DFT results

r2SCAN meta-GGA run on L1₂-ordered AgPt3, -1.5% uniaxial deformation along [001] finished: density = 18.40 g cm⁻³, avg. NN distance r_NN = 2.797 Å, minimum first-shell coordination distance d_min of Ag = 2.797 Å, distance from Ag to its farthest first-shell neighbor = 2.827 Å, average transverse strain = 0.645 %
DFT (PBE) run on WZrS4 in I-4, no. 82 finished: density = 4.147 g cm⁻³, avg. NN distance r_NN = 2.294 Å, lattice parameter along the a axis = 5.566 Å, lattice constant c = 10.43 Å, average distance from the Zr site to its 4 nearest neighbors = 2.456 Å
PBE+D3(BJ) run on WSeTe in P3m1, no. 156 finished: density = 9.832 g cm⁻³, avg. NN distance r_NN = 2.618 Å, lattice parameter along the a axis = 3.387 Å, lattice constant c = 26.55 Å, average distance from the W site to its 6 nearest neighbors = 2.632 Å
DFT (PBEsol) run on Pb2PTaO6 in Amm2, no. 38 (remark: doubtful) finished: density = 8.712 g cm⁻³, lattice constant c = 5.854 Å
DFT (PBEsol) run on Tl3SbTe3 in R3m finished: density = 8.033 g cm⁻³, avg. NN distance r_NN = 3.013 Å
DFT (PBEsol) run on LiPb in P4/mmm, no. 123 finished: density = 8.218 g cm⁻³, avg. NN distance r_NN = 3.041 Å, average distance from the Pb site to its 12 nearest neighbors = 3.186 Å
r2SCAN meta-GGA run on TiTa7 in P2/m, no. 10 finished: density = 15.17 g cm⁻³, avg. NN distance r_NN = 2.850 Å, lattice parameter along the a axis = 2.850 Å, b-axis lattice constant = 9.348 Å, lattice constant c = 5.479 Å, ∠(a, c) of the conventional cell = 99.82 deg
DFT (PBEsol) run on Pt8GeSi3 in Pm, no. 6 finished: density = 16.18 g cm⁻³, avg. NN distance r_NN = 2.379 Å, lattice parameter along the a axis = 6.484 Å, b-axis lattice constant = 3.630 Å, lattice constant c = 7.492 Å, ∠(a, c) of the conventional cell = 90.45 deg
DFT (PBE) run on Ge2SiC in R3m, no. 160, at a pressure of 12 GPa finished: density = 5.402 g cm⁻³, avg. NN distance r_NN = 2.032 Å, minimum first-shell coordination distance d_min of C = 1.808 Å, distance from C to its farthest first-shell neighbor = 2.053 Å, volumetric strain = -12.74 %
PBE+D3(BJ) run on WSSe in P3m1, no. 156 finished: density = 8.793 g cm⁻³, avg. NN distance r_NN = 2.462 Å, lattice parameter along the a axis = 3.214 Å, lattice constant c = 24.91 Å, average distance from the W site to its 6 nearest neighbors = 2.471 Å
DFT (PBEsol) run on Pb2SSe in P-3m1, no. 164 finished: density = 6.570 g cm⁻³, avg. NN distance r_NN = 2.910 Å, lattice parameter along the a axis = 5.040 Å, lattice constant c = 12.07 Å, average distance from the Pb site to its 4 nearest neighbors = 2.921 Å
r2SCAN+rVV10 run on ZnSnN2 in P-6m2 finished: density = 6.046 g cm⁻³, avg. NN distance r_NN = 1.979 Å, lattice parameter along the a axis = 3.429 Å, lattice constant c = 5.723 Å, average distance from the Sn site to its 3 nearest neighbors = 1.979 Å
DFT (PBEsol) run on Mn3RhN in Pm-3m, no. 221, (001) biaxial strain, ε = +3.6% (remark: doubtful) finished: density = 8.712 g cm⁻³, avg. NN distance r_NN = 2.026 Å, minimum first-shell coordination distance d_min of Mn = 1.822 Å, distance from Mn to its farthest first-shell neighbor = 1.920 Å, strain along the (001) plane normal = -1.691 %
DFT (PBEsol) run on MoTiC2 in P-3m1, no. 164 finished: density = 6.662 g cm⁻³, avg. NN distance r_NN = 2.189 Å, lattice parameter along the a axis = 3.010 Å, lattice constant c = 5.334 Å, average distance from the Ti site to its 6 nearest neighbors = 2.187 Å
r2SCAN meta-GGA run on defect chalcopyrite HgAl2S4 finished: density = 3.994 g cm⁻³, avg. NN distance r_NN = 2.302 Å, lattice parameter along the a axis = 5.579 Å, lattice constant c = 10.22 Å, average distance from the Al site to its 4 nearest neighbors = 2.258 Å; vs experiment: density = 4.11 g/cm³ (tetragonal, chalcopyrite type, X-ray density), a = 5.488, c = 10.26 Å (defect chalcopyrite, 298 K)
DFT (PBE) run on rock-salt zinc telluride in Fm-3m, no. 225 finished: density = 6.667 g cm⁻³, avg. NN distance r_NN = 2.886 Å, lattice parameter along the a axis = 5.772 Å, average distance from the Zn site to its 6 nearest neighbors = 2.886 Å; vs experiment: ZnTe (zincblende, F-43m): density = 5.636 g/cm³